Relaxed structures from a DFT study of Cu on Ga's site next to S on As's site in GaAs (F-43m)

They can include metastable forms and reference structures, such as a clean host or a free molecule. Learned potentials proposed many of the starting structures, and made any amorphous part.

A periodic cell (As127CuGa127S, net moment 1 μB), relaxed in HSE06:
256
Lattice="-11.3671 11.3671 11.3671 11.3671 -11.3671 11.3671 11.3671 11.3671 -11.3671" pbc="T T T"
Ga 11.374 8.558 -8.543
Ga 8.557 11.371 -8.543
As 7.108 7.108 -7.105
As 12.783 7.117 -7.109
As 9.943 9.942 -7.093
As 7.117 12.782 -7.109
Ga 5.688 5.688 -5.688
Ga 11.368 5.69 -5.686
Ga 8.526 8.526 -5.677
Ga 14.208 8.523 -5.681
Ga 5.69 11.368 -5.686
Ga 11.366 11.366 -5.68
Ga 8.524 14.207 -5.681
As 7.11 4.266 -4.267
As 12.789 4.265 -4.263
As 4.266 7.109 -4.267
As 9.947 7.103 -4.258
As 7.103 9.947 -4.258
As 4.265 12.789 -4.263
Ga 5.697 2.845 -2.847
Ga 11.37 2.841 -2.841
Ga 2.845 5.696 -2.847
Ga 8.529 5.683 -2.838
Ga 14.214 5.678 -2.839
Ga 5.683 8.528 -2.838
Ga 11.369 8.523 -2.838
Ga 2.841 11.37 -2.841
Ga 8.523 11.369 -2.838
Ga 5.678 14.214 -2.839
S 1.461 1.461 -1.461
As 7.105 1.42 -1.422
As 12.791 1.42 -1.421
As 4.26 4.26 -1.438
As 9.948 4.26 -1.419
As 15.638 4.254 -1.419
As 1.42 7.104 -1.422
As 7.1 7.1 -1.42
As 12.792 7.1 -1.418
As 4.26 9.948 -1.419
As 9.944 9.944 -1.418
As 1.42 12.792 -1.42
As 7.1 12.792 -1.418
As 4.254 15.638 -1.419
Ga 5.68 0.005 0.001
Ga 11.369 -0.001 0.001
Ga 17.064 -0.006 0.004
Ga 2.841 2.84 -0.026
Ga 8.527 2.839 0
Ga 14.213 2.839 0.005
Ga 19.943 2.768 0.019
Ga 0.005 5.68 0.001
Ga 5.679 5.679 0.003
Ga 11.369 5.681 0.003
Ga 17.07 5.662 0.001
Ga 2.839 8.527 0
Ga 8.522 8.522 0.003
Ga -0.001 11.369 0.001
Ga 5.681 11.369 0.003
Ga 2.839 14.214 0.005
Ga -0.006 17.065 0.005
Ga 2.769 19.944 0.022
As 7.098 -1.42 1.422
As 12.79 -1.421 1.423
As 1.349 -1.323 1.415
As -1.327 1.346 1.413
As 4.231 1.403 1.409
As 9.946 1.418 1.421
As 15.635 1.418 1.421
As 1.404 4.23 1.409
As 18.501 4.231 1.417
As 7.1 4.256 1.418
As 12.791 4.264 1.426
As -1.42 7.097 1.422
As 4.256 7.099 1.418
As 9.946 7.102 1.422
As 1.417 9.946 1.421
As 7.102 9.945 1.422
As -1.421 12.79 1.423
As 4.263 12.791 1.425
As 1.418 15.636 1.421
Ga 5.672 -2.839 2.844
Ga 11.366 -2.841 2.843
Ga 17.063 -2.834 2.835
Ga 8.521 -0.001 2.842
Ga 14.212 0.002 2.843
Ga 5.663 2.84 2.827
Ga 11.368 2.84 2.841
Ga 17.06 2.835 2.843
Ga -2.838 5.671 2.843
Ga 2.84 5.662 2.827
Ga 8.522 5.679 2.839
Ga 14.212 5.687 2.849
Ga -0.001 8.521 2.842
Ga 5.679 8.522 2.839
Ga 11.367 8.525 2.842
Ga -2.841 11.366 2.843
Ga 2.839 11.368 2.84
Ga 8.525 11.367 2.842
Ga 0.002 14.213 2.843
Ga 5.687 14.212 2.848
Ga -2.833 17.064 2.834
Ga 2.835 17.06 2.843
Ga 2.815 -0.022 2.853
Ga -0.019 2.811 2.85
As 7.101 -4.262 4.263
As 12.79 -4.265 4.265
As 4.265 -1.419 4.273
As 9.945 -1.422 4.265
As 15.635 -1.42 4.261
As 1.426 1.425 4.281
As 7.092 1.42 4.253
As 12.789 1.422 4.264
As -1.418 4.262 4.271
As 4.257 4.257 4.263
As 9.945 4.259 4.258
As 15.634 4.262 4.263
As -4.262 7.1 4.262
As 1.42 7.091 4.252
As 7.1 7.099 4.255
As 12.789 7.114 4.272
As -1.422 9.944 4.264
As 4.258 9.944 4.257
As 9.945 9.945 4.262
As -4.264 12.79 4.264
As 1.422 12.789 4.264
As 7.113 12.789 4.272
As -1.42 15.635 4.26
As 4.262 15.634 4.263
Ga 5.687 -5.687 5.687
Ga 8.524 -2.845 5.685
Ga 14.211 -2.837 5.68
Ga 5.684 0 5.69
Ga 11.366 0.002 5.684
Ga 2.841 2.841 5.696
Ga 8.517 2.841 5.677
Ga 14.21 2.845 5.687
Ga -5.687 5.687 5.687
Ga 0 5.682 5.688
Ga 5.681 5.681 5.68
Ga 11.364 5.681 5.68
Ga -2.844 8.523 5.685
Ga 2.841 8.517 5.676
Ga 8.518 8.518 5.679
Ga 0.002 11.366 5.684
Ga 5.68 11.364 5.678
Ga -2.837 14.211 5.68
Ga 2.844 14.21 5.686
As 4.266 -4.267 7.108
As 9.948 -4.269 7.108
As 1.422 -1.423 7.11
As 7.108 -1.423 7.109
As 12.788 -1.419 7.104
As -1.423 1.422 7.11
As 4.265 1.42 7.113
As 9.942 1.424 7.101
As -4.266 4.266 7.107
As 1.42 4.265 7.113
As 7.101 4.26 7.102
As 12.787 4.268 7.106
As -1.423 7.107 7.108
As 4.26 7.101 7.102
As 9.941 7.098 7.092
As 15.621 7.11 7.109
As -4.268 9.948 7.108
As 1.423 9.942 7.101
As 7.095 9.941 7.09
As 12.763 9.961 7.13
As -1.419 12.788 7.104
As 4.267 12.787 7.106
As 9.96 12.763 7.129
As 7.11 15.621 7.109
Ga 8.545 -5.71 8.528
Ga 5.693 -2.852 8.528
Ga 11.367 -2.84 8.525
Ga 2.844 -0.005 8.529
Ga 8.527 0.002 8.527
Ga -0.004 2.844 8.529
Ga 5.685 2.843 8.529
Ga 11.363 2.847 8.526
Ga -2.852 5.693 8.528
Ga 2.842 5.685 8.529
Ga 8.52 5.687 8.522
Ga 14.194 5.699 8.536
Ga -5.709 8.545 8.528
Ga 0.002 8.527 8.526
Ga 5.687 8.52 8.521
Ga 11.303 8.543 8.543
Ga 8.539 11.303 8.539
Ga -2.84 11.367 8.524
Ga 2.847 11.363 8.525
Ga 5.697 14.195 8.535
As 7.121 -4.281 9.947
As 4.27 -1.428 9.948
As 9.947 -1.422 9.948
As 1.421 1.42 9.948
As 7.108 1.422 9.949
As -1.428 4.27 9.948
As 4.265 4.265 9.949
As 9.946 4.27 9.946
As -4.28 7.121 9.947
As 1.422 7.108 9.949
As 7.11 7.111 9.947
As 12.766 7.128 9.945
As -1.421 9.947 9.947
As 4.269 9.946 9.946
As 7.126 12.766 9.943
As 9.973 -7.142 9.962
As -7.141 9.973 9.963
As 10.002 10.009 9.986
Ga 8.562 8.562 11.321
Ga 2.85 -2.85 11.368
Ga 8.529 -2.847 11.368
Ga -0.001 -0.001 11.367
Ga 5.688 -0.001 11.367
Ga -2.849 2.85 11.367
Ga 2.843 2.843 11.365
Ga 8.529 2.847 11.367
Ga -5.705 5.702 11.368
Ga -0.001 5.688 11.367
Ga 5.69 5.691 11.363
Ga -2.846 8.529 11.368
Ga 2.847 8.529 11.367
As 4.275 -4.275 12.788
As 1.424 -1.425 12.786
As 7.106 -1.424 12.789
As -1.425 1.424 12.786
As 4.266 1.422 12.785
As -4.274 4.275 12.788
As 1.421 4.266 12.785
As 7.109 4.269 12.787
As -7.135 7.134 12.785
As -1.424 7.106 12.789
As 4.268 7.109 12.787
As 9.944 7.125 12.783
As 7.123 9.943 12.783
Ga 5.685 -2.846 14.21
Ga 2.845 0 14.203
Ga 0 2.844 14.203
Ga 5.69 2.845 14.202
Ga -2.845 5.685 14.21
Ga 2.845 5.689 14.202
As 4.26 -1.421 15.63
As 1.421 1.421 15.621
As -1.421 4.26 15.63
As 4.269 4.269 15.62
Ga 0.002 0.002 17.043
Ga 5.681 -0.003 17.049
Ga 2.847 2.847 17.028
Ga -0.003 5.681 17.05
Ga 2.836 -2.823 17.068
Ga -2.823 2.836 17.067
As 4.261 1.439 18.467
As 1.439 4.261 18.467
Ga 2.838 0.028 19.881
Ga 0.028 2.837 19.881
Cu 0.059 0.055 22.656

A periodic cell (As127CuGa127S, charge -1), relaxed in HSE06:
256
Lattice="-11.3671 11.3671 11.3671 11.3671 -11.3671 11.3671 11.3671 11.3671 -11.3671" pbc="T T T"
Ga 11.417 8.575 -8.575
Ga 8.575 11.417 -8.575
As 7.111 7.111 -7.111
As 12.784 7.114 -7.114
As 9.952 9.952 -7.131
As 7.114 12.785 -7.114
Ga 5.692 5.692 -5.692
Ga 11.375 5.692 -5.692
Ga 8.541 8.541 -5.704
Ga 14.212 8.518 -5.688
Ga 5.692 11.375 -5.692
Ga 11.366 11.366 -5.703
Ga 8.518 14.212 -5.688
As 7.109 4.268 -4.268
As 12.788 4.264 -4.264
As 18.477 4.253 -4.253
As 4.268 7.11 -4.268
As 9.947 7.109 -4.27
As 7.109 9.948 -4.27
As 4.264 12.788 -4.264
As 4.253 18.477 -4.253
Ga 5.695 2.846 -2.846
Ga 11.372 2.842 -2.841
Ga 17.065 2.824 -2.824
Ga 2.846 5.695 -2.846
Ga 8.532 5.689 -2.846
Ga 14.213 5.678 -2.839
Ga 5.689 8.532 -2.846
Ga 11.37 8.526 -2.848
Ga 2.841 11.372 -2.841
Ga 8.526 11.37 -2.848
Ga 5.678 14.213 -2.839
Ga 2.824 17.065 -2.824
S 1.459 1.46 -1.459
As 7.104 1.42 -1.42
As 12.791 1.42 -1.419
As 18.493 1.415 -1.415
As 4.258 4.258 -1.434
As 9.948 4.264 -1.422
As 15.634 4.259 -1.419
As 1.42 7.104 -1.42
As 7.101 7.101 -1.423
As 12.789 7.104 -1.422
As 4.264 9.948 -1.422
As 9.944 9.945 -1.423
As 1.419 12.792 -1.419
As 7.104 12.789 -1.422
As 4.259 15.634 -1.419
As 1.415 18.493 -1.415
Cu 0.085 0.085 -0.085
Ga 5.675 0.002 -0.001
Ga 11.369 -0.001 0.001
Ga 17.07 -0.001 0.002
Ga 2.831 2.832 -0.026
Ga 8.526 2.842 -0.002
Ga 14.214 2.841 0.006
Ga 0.001 5.675 -0.002
Ga 5.679 5.679 0
Ga 11.369 5.685 0.002
Ga 17.048 5.683 0.007
Ga 2.842 8.526 -0.002
Ga 8.524 8.524 0
Ga -0.001 11.369 0.001
Ga 5.684 11.369 0.002
Ga 2.841 14.215 0.006
Ga 5.683 17.049 0.007
Ga -0.002 17.07 0.002
Ga 19.912 2.798 0.07
Ga 2.798 19.912 0.07
As 1.368 -1.345 1.345
As -1.345 1.368 1.345
As 7.096 -1.422 1.422
As 12.791 -1.422 1.422
As 18.498 -1.415 1.415
As 4.224 1.394 1.409
As 9.945 1.418 1.42
As 15.637 1.42 1.422
As 1.393 4.224 1.409
As 7.098 4.256 1.418
As 12.79 4.266 1.426
As -1.422 7.096 1.422
As 4.256 7.098 1.418
As 9.945 7.104 1.423
As 1.418 9.945 1.42
As 7.103 9.945 1.423
As -1.423 12.791 1.423
As 4.266 12.79 1.426
As 1.42 15.637 1.422
As -1.415 18.498 1.415
Ga 5.677 -2.849 2.849
Ga 11.367 -2.843 2.843
Ga 17.071 -2.826 2.826
Ga 2.798 -0.07 2.822
Ga 8.519 -0.002 2.84
Ga 14.215 0.003 2.841
Ga -0.07 2.798 2.822
Ga 5.655 2.832 2.819
Ga 11.367 2.84 2.84
Ga 17.055 2.845 2.849
Ga -2.849 5.677 2.849
Ga 2.832 5.655 2.819
Ga 8.52 5.679 2.84
Ga -0.002 8.519 2.84
Ga 5.679 8.52 2.84
Ga 11.365 8.527 2.848
Ga -2.843 11.367 2.843
Ga 2.84 11.367 2.84
Ga 8.527 11.365 2.848
Ga 0.003 14.215 2.841
Ga -2.826 17.071 2.826
Ga 2.845 17.055 2.849
Ga 14.207 5.693 2.853
Ga 5.693 14.207 2.853
As 1.415 1.415 4.241
As 7.108 -4.267 4.267
As 12.79 -4.266 4.266
As 4.268 -1.422 4.27
As 9.944 -1.422 4.264
As 15.637 -1.42 4.258
As 7.089 1.419 4.251
As 12.789 1.422 4.263
As -1.422 4.268 4.27
As 4.253 4.253 4.257
As 9.944 4.258 4.258
As 15.626 4.266 4.268
As -4.267 7.108 4.267
As 1.419 7.089 4.25
As 7.1 7.1 4.259
As 12.786 7.117 4.278
As -1.422 9.944 4.264
As 4.258 9.944 4.258
As 9.945 9.945 4.271
As -4.266 12.79 4.266
As 1.421 12.789 4.263
As 7.117 12.786 4.278
As -1.42 15.637 4.258
As 4.266 15.626 4.268
Ga 5.691 -5.691 5.691
Ga 11.367 -5.688 5.688
Ga 8.527 -2.847 5.688
Ga 14.213 -2.835 5.678
Ga 5.683 -0.007 5.686
Ga 11.365 0.002 5.683
Ga 2.824 2.824 5.669
Ga 8.514 2.84 5.674
Ga 14.206 2.846 5.689
Ga -5.691 5.691 5.691
Ga -0.007 5.683 5.686
Ga 5.676 5.676 5.677
Ga 11.36 5.682 5.684
Ga -2.847 8.527 5.688
Ga 2.84 8.514 5.674
Ga 8.518 8.518 5.69
Ga -5.688 11.368 5.688
Ga 0.002 11.366 5.683
Ga 5.681 11.36 5.684
Ga -2.836 14.213 5.678
Ga 2.846 14.206 5.689
As 12.801 -7.109 7.109
As 4.266 -4.268 7.108
As 9.949 -4.269 7.111
As 1.42 -1.422 7.098
As 7.109 -1.423 7.109
As 12.789 -1.419 7.103
As -1.422 1.42 7.098
As 4.259 1.419 7.101
As 9.941 1.423 7.101
As -4.268 4.266 7.108
As 1.419 4.259 7.101
As 7.099 4.259 7.101
As 12.786 4.267 7.108
As -1.423 7.109 7.109
As 4.259 7.099 7.101
As 9.945 7.097 7.099
As -4.269 9.949 7.111
As 1.423 9.941 7.101
As 7.097 9.945 7.099
As 12.761 9.958 7.143
As -7.109 12.801 7.109
As -1.419 12.789 7.103
As 4.267 12.786 7.108
As 9.958 12.761 7.143
Ga 11.393 -8.536 8.536
Ga 8.548 -5.712 8.535
Ga 5.693 -2.853 8.527
Ga 11.369 -2.841 8.525
Ga 2.841 -0.006 8.52
Ga 8.527 0 8.527
Ga -0.006 2.841 8.52
Ga 5.678 2.839 8.521
Ga 11.361 2.848 8.526
Ga -2.853 5.693 8.527
Ga 2.839 5.678 8.521
Ga 8.518 5.688 8.522
Ga -5.712 8.548 8.535
Ga 0 8.527 8.527
Ga 5.688 8.518 8.522
Ga -8.536 11.393 8.536
Ga -2.841 11.369 8.525
Ga 2.847 11.361 8.526
Ga 11.297 8.545 8.569
Ga 8.545 11.297 8.569
As 7.117 -4.278 9.948
As 4.266 -1.426 9.944
As 9.947 -1.422 9.949
As 1.419 1.42 9.943
As 7.104 1.422 9.946
As -1.426 4.266 9.944
As 4.264 4.264 9.946
As 9.945 4.27 9.947
As -4.278 7.117 9.948
As 1.422 7.104 9.946
As 7.114 7.114 9.95
As -1.422 9.947 9.949
As 4.27 9.946 9.947
As 9.958 -7.143 9.973
As -7.143 9.958 9.973
As 10.022 10.022 9.999
Ga 8.575 8.575 11.317
Ga 2.84 -2.84 11.367
Ga 8.527 -2.848 11.369
Ga -0.001 -0.001 11.365
Ga 5.684 -0.002 11.365
Ga -2.84 2.84 11.367
Ga 2.841 2.842 11.362
Ga 8.526 2.848 11.364
Ga -0.002 5.685 11.365
Ga 5.692 5.692 11.359
Ga -2.848 8.527 11.369
Ga 2.848 8.526 11.364
As 7.097 -7.099 12.789
As 4.258 -4.258 12.79
As 1.418 -1.42 12.789
As 7.103 -1.423 12.789
As -1.42 1.418 12.789
As 4.264 1.422 12.786
As -4.258 4.258 12.79
As 1.422 4.264 12.786
As 7.109 4.27 12.787
As -7.099 7.097 12.789
As -1.423 7.104 12.789
As 4.27 7.109 12.787
Ga 5.679 -2.84 14.214
Ga 2.842 0.002 14.208
Ga 0.002 2.842 14.208
Ga 5.689 2.846 14.203
Ga -2.84 5.679 14.214
Ga 2.846 5.689 14.203
As 4.256 -1.418 15.636
As 1.42 1.42 15.63
As -1.418 4.256 15.636
As 4.268 4.268 15.625
Ga 2.846 2.846 17.039
Ga 2.832 -2.819 17.079
Ga 0.001 0.002 17.059
Ga -2.819 2.832 17.079

A periodic cell (As127CuGa127S, net moment 1 μB), relaxed in DD-r2SCAN (8.6% exact exchange):
256
Lattice="-11.3151 11.3151 11.3151 11.3151 -11.3151 11.3151 11.3151 11.3151 -11.3151" pbc="T T T"
As 9.955 12.648 -9.956
Ga 11.347 8.528 -8.515
Ga 8.511 11.314 -8.512
As 7.073 7.076 -7.074
As 12.726 7.083 -7.077
As 9.902 9.896 -7.074
As 7.081 12.723 -7.082
Ga 5.662 5.662 -5.662
Ga 11.318 5.666 -5.663
Ga 8.489 8.49 -5.66
Ga 5.662 11.315 -5.662
Ga 11.313 11.311 -5.662
Ga 8.485 14.138 -5.662
As 7.079 4.248 -4.249
As 12.728 4.246 -4.245
As 4.246 7.075 -4.246
As 9.901 7.074 -4.243
As 7.071 9.901 -4.242
As 4.244 12.731 -4.245
As 9.899 12.727 -4.242
Ga 11.317 2.829 -2.83
Ga 2.832 5.666 -2.833
Ga 8.491 5.66 -2.829
Ga 14.144 5.655 -2.828
Ga 5.657 8.489 -2.828
Ga 11.316 8.487 -2.829
Ga 2.828 11.318 -2.828
Ga 8.483 11.317 -2.828
Ga 5.652 14.149 -2.828
Ga 2.814 16.993 -2.815
As 12.73 1.413 -1.415
As 4.242 4.236 -1.431
As 9.903 4.243 -1.414
As 15.557 4.239 -1.414
As 1.413 7.069 -1.414
As 7.067 7.067 -1.415
As 12.73 7.071 -1.414
As 4.241 9.902 -1.413
As 9.897 9.899 -1.414
As 1.413 12.734 -1.414
As 7.067 12.733 -1.413
As 4.236 15.568 -1.413
As 1.4 18.419 -1.401
Ga 5.661 0.004 0
Ga 11.316 -0.001 0
Ga 16.976 -0.003 0.001
Ga 2.833 2.819 -0.025
Ga 8.49 2.828 0
Ga 14.143 2.828 0.004
Ga 19.824 2.767 0.011
Ga 16.981 5.643 -0.001
Ga 0.001 5.65 -0.002
Ga 5.654 5.651 0.002
Ga 11.316 5.659 0.002
Ga 2.827 8.486 -0.001
Ga 8.483 8.484 0.001
Ga -0.001 11.317 0.001
Ga 5.655 11.317 0.002
Ga 11.314 11.314 -0.002
Ga 2.826 14.15 0.004
Ga -0.007 16.991 0.006
Ga 2.78 19.847 0.046
As 7.069 -1.415 1.416
As 12.728 -1.416 1.417
As 1.361 -1.314 1.393
As 4.217 1.391 1.405
As 9.901 1.414 1.417
As 15.557 1.413 1.415
As 1.398 4.205 1.394
As 7.07 4.238 1.412
As 12.729 4.247 1.42
As 18.4 4.221 1.409
As -1.414 7.063 1.413
As 4.237 7.065 1.411
As 9.899 7.071 1.416
As 1.41 9.899 1.413
As 7.068 9.9 1.415
As -1.416 12.732 1.415
As 4.243 12.733 1.418
As 9.897 12.729 1.413
As 1.412 15.567 1.414
As -1.412 18.416 1.411
Ga 5.656 -2.831 2.835
Ga 11.313 -2.831 2.831
Ga 16.974 -2.825 2.825
Ga 2.821 -0.049 2.837
Ga 8.484 -0.001 2.83
Ga 14.143 0.002 2.831
Ga -0.013 2.767 2.805
Ga 5.64 2.824 2.812
Ga 11.315 2.832 2.833
Ga 16.976 2.823 2.829
Ga -2.826 5.641 2.826
Ga 2.826 5.632 2.811
Ga 8.484 5.656 2.828
Ga 14.144 5.663 2.836
Ga -0.002 8.481 2.826
Ga 5.653 8.482 2.827
Ga 11.314 8.488 2.83
Ga -2.829 11.314 2.828
Ga 2.824 11.316 2.825
Ga 8.485 11.314 2.83
Ga 5.661 14.146 2.835
Ga 0 14.15 2.827
Ga -2.819 16.992 2.818
Ga 2.827 16.981 2.832
As 7.075 -4.246 4.246
As 12.729 -4.248 4.247
As 9.899 -1.415 4.246
As 15.557 -1.414 4.243
As 1.423 1.403 4.244
As 7.062 1.415 4.235
As 12.728 1.418 4.247
As -1.41 4.221 4.229
As 4.238 4.235 4.241
As 9.9 4.249 4.247
As 15.559 4.244 4.245
As -4.242 7.065 4.241
As 1.413 7.054 4.229
As 7.068 7.069 4.239
As -1.416 9.898 4.242
As 4.234 9.898 4.234
As 9.899 9.9 4.245
As -4.245 12.732 4.244
As 1.412 12.731 4.24
As -1.414 15.567 4.238
As 4.243 15.56 4.244
As 4.26 -1.418 4.262
As 12.729 7.085 4.256
As 7.079 12.73 4.252
Ga 0 5.643 5.648
Ga 2.826 8.476 5.648
Ga 5.647 11.313 5.649
Ga 5.66 -5.661 5.66
Ga 2.832 -2.833 5.659
Ga 8.488 -2.833 5.661
Ga 14.142 -2.826 5.657
Ga 5.665 -0.002 5.668
Ga 11.312 0.002 5.66
Ga 2.825 2.821 5.659
Ga 8.479 2.831 5.653
Ga 14.142 2.834 5.662
Ga -5.661 5.66 5.66
Ga 5.654 5.654 5.654
Ga 11.311 5.669 5.668
Ga -2.83 8.482 5.656
Ga 8.48 8.484 5.658
Ga -5.658 11.312 5.657
Ga 0.001 11.314 5.654
Ga -2.823 14.148 5.651
Ga 2.827 14.145 5.657
As 9.904 -4.25 7.077
As 4.246 -4.248 7.076
As 1.415 -1.416 7.072
As 7.08 -1.417 7.08
As 12.728 -1.413 7.073
As 4.246 1.413 7.075
As 9.897 1.418 7.071
As -4.246 4.244 7.07
As 1.413 4.239 7.073
As 7.07 4.245 7.071
As 12.727 4.253 7.079
As -7.079 7.079 7.078
As -1.415 7.065 7.065
As 4.238 7.067 7.068
As 9.898 7.088 7.083
As -4.246 9.901 7.074
As 1.414 9.895 7.065
As 7.053 9.897 7.054
As -7.071 12.747 7.07
As -1.412 12.73 7.068
As 4.239 12.728 7.069
As 9.91 12.707 7.097
As 7.074 15.55 7.076
Ga 8.503 -5.683 8.488
Ga 5.667 -2.839 8.488
Ga 11.315 -2.829 8.488
Ga 2.83 -0.005 8.486
Ga 8.49 0.001 8.491
Ga -0.005 2.828 8.486
Ga 5.658 2.83 8.488
Ga 11.31 2.835 8.488
Ga -2.837 5.664 8.485
Ga 2.827 5.655 8.485
Ga 8.482 5.666 8.487
Ga -5.679 8.506 8.49
Ga 0.001 8.482 8.481
Ga 5.656 8.481 8.483
Ga 11.268 8.531 8.533
Ga -8.483 11.341 8.482
Ga -2.824 11.315 8.483
Ga 2.828 11.311 8.484
Ga 8.477 11.267 8.493
Ga -5.64 14.147 8.48
Ga 5.656 14.136 8.489
As 9.92 -7.109 9.915
As 7.086 -4.26 9.902
As 4.249 -1.42 9.9
As 9.902 -1.416 9.904
As 1.414 1.413 9.9
As 7.074 1.416 9.902
As -1.421 4.247 9.9
As 4.245 4.246 9.901
As 9.9 4.252 9.902
As -4.257 7.085 9.9
As 1.413 7.071 9.9
As 7.076 7.083 9.903
As -7.103 9.923 9.922
As -1.414 9.898 9.898
As 4.242 9.899 9.899
As -4.238 12.729 9.899
As 7.07 12.718 9.891
S -9.872 12.756 9.871
As 9.922 10 9.952
Cu -11.246 11.353 11.244
Ga 2.833 -2.833 11.314
Ga 8.488 -2.834 11.316
Ga 5.66 -0.001 11.313
Ga -2.834 2.833 11.315
Ga 2.829 2.829 11.312
Ga 8.488 2.835 11.314
Ga -5.669 5.669 11.318
Ga -0.003 5.659 11.313
Ga 5.662 5.666 11.311
Ga -2.831 8.488 11.315
Ga 2.829 8.487 11.314
Ga 8.514 8.528 11.282
As 4.249 -4.25 12.73
As 1.416 -1.417 12.728
As 7.072 -1.417 12.73
As 4.246 1.415 12.727
As -4.249 4.249 12.73
As 1.413 4.243 12.726
As 7.077 4.252 12.728
As -7.084 7.088 12.731
As -1.416 7.072 12.73
As 4.243 7.074 12.728
As 7.073 9.896 12.727
Ga 5.659 -2.833 14.144
Ga 2.831 0 14.138
Ga 0 2.829 14.139
Ga 5.663 2.833 14.137
Ga -2.829 5.656 14.146
Ga 2.828 5.66 14.139
As 4.241 -1.414 15.56
As 1.415 1.414 15.552
As -1.413 4.238 15.559
As 4.248 4.248 15.551
Ga 2.824 -2.809 16.992
Ga -0.001 0.005 16.968
Ga -2.813 2.825 16.989
Ga 2.834 2.832 16.954
Ga -0.003 5.652 16.975
As 1.392 -1.392 18.416
As 1.43 4.237 18.387
Ga 0.024 2.819 19.796
